Computed values

r2SCAN+SOC gives ordered Hf0.5Zr0.5O2 (P-4m2) a lowest optical phonon at the zone centre (negative if imaginary) of 75.81 cm⁻¹.
PET-OMat-S (machine-learned potential) predicts that InSb (-2% uniaxial strain along [001]) has a lowest optical phonon at the zone centre (negative if imaginary) of 160.6 cm⁻¹.
PBE+D4 predicts that BaK3 (Fm-3m) has a lowest optical phonon at the zone centre (negative if imaginary) of 58.74 cm⁻¹.
PBE+D3(BJ) gives MoSeTe (P-3m1) a lowest optical phonon at the zone centre (negative if imaginary) of 31.18 cm⁻¹.
PW91 predicts that Sr3Cd (Fm-3m) has a lowest optical phonon at the zone centre (negative if imaginary) of 42.22 cm⁻¹.
MACE-MPA-0+D3(BJ) (machine-learned potential) predicts that BiSb3S6 (Cm) has a lowest optical phonon at the zone centre (negative if imaginary) of 49.83 cm⁻¹.
r2SCAN+D3(BJ) gives 1T-PtSe2 (P-3m1) (+3% biaxial strain in the (0001) plane) a lowest optical phonon at the zone centre (negative if imaginary) of 166.6 cm⁻¹.
GFN1-xTB (tight binding) predicts that Si8C7Ge (P3m1) has a lowest optical phonon at the zone centre (negative if imaginary) of 33.38 cm⁻¹.
DFT (PBEsol) gives TaZn2 (Fd-3m) (on the lattice of MgZn2) a lowest optical phonon at the zone centre (negative if imaginary) of 65.05 cm⁻¹.
PET-OMat-S (machine-learned potential) predicts that KAuMnS2 (I-4m2) (remark: not the ground state) has a lowest optical phonon at the zone centre (negative if imaginary) of -50.06 cm⁻¹.
PET-OMat-S (machine-learned potential) gives NbMoIrAg (Pmm2) a lowest optical phonon at the zone centre (negative if imaginary) of 38.36 cm⁻¹.
vdW-DF2 gives LiAgGa2 (Fm-3m) a lowest optical phonon at the zone centre (negative if imaginary) of 75.38 cm⁻¹.
MACE-MPA-0 (machine-learned potential) predicts that FeCo2Ni (C2/m) has a lowest optical phonon at the zone centre (negative if imaginary) of -73.80 cm⁻¹.
DFT (PBEsol) gives monteponite (CdO) (+1.6% uniaxial strain along [110], other dimensions held) a lowest optical phonon at the zone centre (negative if imaginary) of 226.3 cm⁻¹.
DFT (PBE) gives β-tin Si (I41/amd) (+1.5% uniaxial strain along [110]) a lowest optical phonon at the zone centre (negative if imaginary) of 137.2 cm⁻¹.
DFT (PBEsol) predicts that Li2CuBi (Fm-3m) (at 8 GPa) has a lowest optical phonon at the zone centre (negative if imaginary) of 83.86 cm⁻¹.
DFT (PBE) gives ZrO2 (P42/nmc) (-3% biaxial strain in the (001) plane) a lowest optical phonon at the zone centre (negative if imaginary) of 123.2 cm⁻¹, a mean electronic relative permittivity of 5.453, a long-wavelength refractive index (mean over directions) of 2.335 and a birefringence (extraordinary less ordinary index) of -0.088. Experiment gives ZrO2 (tetragonal, P42/nmc) a refractive index of 2.05 (film, visible region, approximate). Experiment gives unstrained ZrO2 (phase not stated) a size of the birefringence of 0.07. Experiment gives unstrained ZrO2 (tetragonal, P42/nmc) an electronic permittivity of 4.9 (average over directions).
DFT (PBE) gives ZnO (+2% uniaxial strain along [11-20], other dimensions held) a lowest optical phonon at the zone centre (negative if imaginary) of 89.64 cm⁻¹.
DFT-LDA gives α-SnO (P4/nmm) (+1% biaxial strain in the (001) plane) a lowest optical phonon at the zone centre (negative if imaginary) of 111.8 cm⁻¹.
DFT-LDA predicts that a freestanding sheet of Bi2Se2Te (-2% biaxial strain in its plane) has a lowest optical phonon at the zone centre (negative if imaginary) of 44.29 cm⁻¹.
DFT (PBEsol) predicts that ordered AlP0.5As0.5 (P-4m2) has a lowest optical phonon at the zone centre (negative if imaginary) of 113.9 cm⁻¹.
MACE-MPA-0 (machine-learned potential) gives SrEuRu4Al6 (P6/mmm) a lowest optical phonon at the zone centre (negative if imaginary) of -56.91 cm⁻¹.
DFT (PBEsol) predicts that CaZn2P2 (P-3m1) (+2% biaxial strain in the (0001) plane) has a lowest optical phonon at the zone centre (negative if imaginary) of 86.17 cm⁻¹.
MACE-MPA-0 (machine-learned potential) predicts that Pt2Si (I4/mmm) (+3.6% biaxial strain in the (110) plane, other dimensions held) (remark: doubtful) has a lowest optical phonon at the zone centre (negative if imaginary) of 116.8 cm⁻¹.